Calculations on Cr5CsSe8 [C2/m] with r2SCAN meta-GGA (remark: the magnetic order is undecided) yield a largest local moment of 2.99 Bohr magnetons, a μ_0M_s of 0.55 T and an energetic preference for ferromagnetism over the lowest-lying alternative ordering of 2.7 meV per magnetic atom.

Calculations on ZnTl2Br4 [Fd-3m] with r²SCAN+rVV10 yield a calculated band gap E_g of 1.80 eV.

With r2SCAN meta-GGA, we obtain for Be4Os2Lu [P42/mnm] a calculated band gap E_g of 0.00 eV.

Calculations on SrCl2O6 [Fdd2] with r2SCAN meta-GGA yield an atomic volume of 15.1 A^3/atom.

Calculations on ScRu2In [Fm-3m] with r2SCAN meta-GGA yield a volumetric mass density of 9.16 g/cm3, a formation energy ΔE_cp relative to the most competing phases of 76 meV/atom, an E_coh per atom of 5.06 eV atom⁻¹ and an electronic density of states at the Fermi level N(E_F) of 1.20 per eV per atom.

With r2SCAN meta-GGA, we obtain for Hg7Rb2 [P-3m1] a net magnetic moment μ of 0.00 μB per atom.

Calculations on PdTa4S2 [I4/mmm] with r²SCAN+rVV10 yield a formation enthalpy of -0.47 eV atom⁻¹.

Calculations on Tl2Cd2BaK [P63/mmc] with r2SCAN meta-GGA yield a volumetric mass density of 6.57 g/cm3, a formation energy ΔE_cp relative to the most competing phases of 40 meV/atom, an E_coh per atom of 1.81 eV atom⁻¹ and an electronic density of states at the Fermi level N(E_F) of 0.72 per eV per atom.

Calculations on MnSiF6 [P-31c] with r²SCAN+U yield a formation enthalpy of -3.28 eV atom⁻¹.

Calculations on SnCuCe [P63mc] with r2SCAN meta-GGA yield a volumetric mass density of 7.34 g/cm3, an E_coh per atom of 4.31 eV atom⁻¹ and an electronic density of states at the Fermi level N(E_F) of 0.13 per eV per atom.

Calculations on TaCs3Te4 [R3c] with DFT (PBE) yield a calculated band gap E_g of 1.62 eV.

Calculations on PdYGe [Imm2] with r2SCAN meta-GGA yield a formation enthalpy of -1.03 eV atom⁻¹.

Calculations on TaMg2O3F3 [Cm] with r2SCAN meta-GGA yield a formation enthalpy of -3.42 eV atom⁻¹.

With HSE06 hybrid DFT, we obtain for CoCs2O3 [C2/m] an atomic volume of 22.4 A^3/atom.

With r2SCAN meta-GGA, we obtain for YLiSiO4 [P21/c] a formation enthalpy of -3.23 eV atom⁻¹.

Calculations on AgCsF3 [I4/mcm] with r2SCAN meta-GGA yield a formation enthalpy of -2.09 eV atom⁻¹.